Computed values

barium bismuth aluminum oxide (Ba₃BiAlO₃) [P2₁/m, No. 11]
functional: DFT (r2SCAN)
mass density: 5.55 g/cm³
signed distance to the hull of all other phases (positive above): 25 meV per atom
cohesive energy E_c: 5.10 eV atom⁻¹

barium gadolinium niobium oxide (Ba₂GdNbO₆) [I4/m, No. 87], neutral vacant oxygen site (VO)
functional: DFT (r2SCAN)
M_tot(with vacancy) − M_tot(pristine): 2 μB

Si: silicon with 3 Au added and 1 Si removed, in charge state −1, structure d3d364
functional: our DFT code (PBEsol)
total energy change from the initial state: 0.85 eV

sodium platinum phosphide (NaPt₃P) [P4/nmm, No. 129], (212) surface
functional: DFT (r2SCAN)
surface energy σ: 1.32 J/m2

Ba-Sr-Al compound Ba₄Sr₂Al₉ [R3̄m, No. 166]
functional: DFT (r2SCAN)
atomic volume: 28.6 A^3/atom

Ruddlesden-Popper Ba₂PbO₄, (101) surface
functional: r2SCAN+rVV10
surface energy σ: 1.02 J/m2

Ba₂YAlPo₅ [Cmc2₁, No. 36]
functional: r2SCAN+rVV10
magnetic moment: 0.00 μ_B/atom

Be ZIF with F at position 2 and Cl at 4 and 5
functional: PBE perturbation theory
refr. index: 1.501

calcium copper silicide (Ca₃Cu₂Si₂) [P3̄m1, No. 164], (0001) surface
functional: DFT (r2SCAN)
work function: 2.97 eV

beryllium-doped BP with a dopant concentration of 10^19.4 cm⁻³, annealed at 575 °C after growth at 1100 °C, an anion share of 0.5 and a hydrogen partial pressure of 10^−3 bar
functional: our DFT code (r2SCAN)
log10 hole carrier concentration (cm-3): 19.40
decimal logarithm of the compensation charge density in cm⁻³: 12.47
supersaturation in energy terms: 0.139 eV

CuAlS₂:Be,Ag ([Be] = 10^19.58 cm⁻³, [Ag] = 10^20.3 cm⁻³) grown at 680 °C (anion share 1, Cu share 0.95)
functional: VASP (PBEsol)
log10 hole carrier concentration (cm-3): 20.51
decimal logarithm of the compensation charge density in cm⁻³: 16.73
supersaturation in energy terms: -0.191 eV

Pb solute in Cu under −1.5 GPa at T = 175 °C
functional: DFT-PBEsol
remark: positive pressure is hydrostatic tension
solute–vacancy binding energy: 0.567 eV
migration barrier for solute–vacancy exchange: 0.205 eV
ΔV_rel(solute): 13.5 Å³

Rh2O3 [Pbcn]
functional: evGW0
theoretical band-gap energy: 1.60 eV
experiment: Rh2O3 (I, R-3c): band gap 1.4 eV

HfMoTc2 [Fm-3m], (111) surface
functional: r2SCAN+rVV10
surface energy σ: 3.45 J/m2

ScO [Fm-3m], no spin
functional: DFT (r2SCAN)
formation enthalpy: -3.12 eV atom⁻¹

SnSe containing 10^19.5 Na atoms/cm³, grown at 500 °C and anion richness 1 (0 = anion-poor, 1 = anion-rich)
functional: our DFT code (r2SCAN)
remark: in holes, at the solubility limit
log10 doping limit (cm⁻³): 20.39

BiInF8 [P6222]
functional: r2SCAN+rVV10
atomic volume: 16.6 A^3/atom

molybdenum ruthenium arsenide (MoRuAs₂) [P2₁/m, No. 11]
functional: DFT (r2SCAN)
formation enthalpy: -0.24 eV atom⁻¹

cesium sodium telluride (CsNaTe) [P4/nmm, No. 129]
functional: r2SCAN+rVV10
magnetic moment: 0.00 μ_B/atom

lanthanum nickel germanide (LaNiGe₂) [Cmcm, No. 63], (131) surface
functional: learned potential, on a structure that it relaxed and DFT didn't
E_ads(H) (MLIP relaxation and energy): -0.10 eV
MLIP adsorption energy of CH₃ (MLIP-relaxed structure): 0.53 eV
ΔE_ads(H) − ΔE_ads(CH₃) (MLIP energies, MLIP-relaxed geometry): -0.63 eV

Ti-Pt-Al compound TiPtAl₅ [P4/mmm, No. 123], helium interstitial defect (Heᵢ)
functional: DFT (r2SCAN)
binding energy of a single interstitial He atom: -1.39 eV
ΔV_rel(He_i): 3.8 Å³
change in the cell's net magnetic moment due to a single helium interstitial: 0.00 μB

LuCuGa3 [Cccm]
functional: DFT (r2SCAN)
mass density: 8.71 g/cm³
signed distance to the hull of all other phases (positive above): 23 meV per atom
cohesive energy E_c: 3.77 eV atom⁻¹
DOS(E_F): 0.20 per eV per atom

CsSiN₂H [Immm, No. 71]
functional: r2SCAN+rVV10
magnetic moment: 0.00 μ_B/atom

HfGeS [P4/nmm, No. 129]
functional: r2SCAN+rVV10
formation enthalpy: -1.23 eV atom⁻¹

Rb3ScAs2 [Ibam]
functional: hybrid DFT (HSE06)
theoretical smallest direct band-gap energy E_g,dir: 1.27 eV

atom of thallium dislodged from its site in a GaAs lattice held at −2.5% strain
functional: VASP (LDA)
displacement threshold T_d: 13.4 eV
threshold electron energy for displacement: 728 keV
Frenkel pair formation energy: 4.97 eV
ΔV_rel of the defect pair: -7.45 Å³

X2-Tm₂SiO₅
functional: DFT (r2SCAN)
remark: 4f moments left out
magnetic moment: 0.00 μ_B/atom

ZnTe containing 10^18.82 P atoms/cm³, grown at 850 °C and anion richness 0.55 (0 = anion-poor, 1 = anion-rich)
functional: HSE (33% exact exchange) defect energies in mass action
log10 hole carrier concentration (cm-3): 18.82
decimal logarithm of the compensation charge density in cm⁻³: 14.33

rubidium titanium fluoride (Rb₂TiF₆) [P3̄m1, No. 164]
functional: DFT (r2SCAN)
atomic volume: 16.0 A^3/atom

SnS grown at 400 °C with anion share 0.85, incorporating 10% SnSe and 10^17.8 sodium atoms per cm³
functional: our DFT code (r2SCAN)
remark: an upper limit
decimal logarithm of the compensation charge density in cm⁻³: 12

BiTh2N2 [I4/mmm], (103) surface
functional: DFT (r2SCAN)
work function: 3.17 eV

ScGaN2 [R3m]
functional: HSE06+D3
formation enthalpy: -1.15 eV atom⁻¹